CuFeO3 (R-3), (01-15) surface by DFT (r2SCAN) => E_surf 1.09 J/m^2
scandium gallium oxide ScGaO3 (#185) by DFT (r2SCAN) => atomic volume 10.9 Å^3/atom
LiPF6 (#148) by r²SCAN+rVV10 => calculated density 3.09 g/cm³, decomposition energy (negative if stable) -80 meV per atom, cohesive energy Ec 4.31 eV/atom; vs experiment: density = 2.84 g/cm³
FeCo3Al2 intermetallic (#164), double counting: fixed, bands: r2scan, kelvin: 600 by r²SCAN+DMFT at 600 K with a fixed double counting => minimum of the magnetic-ion character at the VBM and at the CBM (DMFT, 0 if gapless or if the gap is set by a wide band) 0.00 %